r2SCAN gives CsK₂YNb₂O₈ (P3̄) a strain at the best match to 4H-SiC(0001) that keeps its symmetry of 0.1 %, a smallest cell that fits 4H-SiC(0001) within 2% of 33 Å², a strain at the best simple match to 4H-SiC(0001) that keeps its symmetry of 0.1 % and a strain at the best simple match to 4H-SiC(0001) of 0.1 %.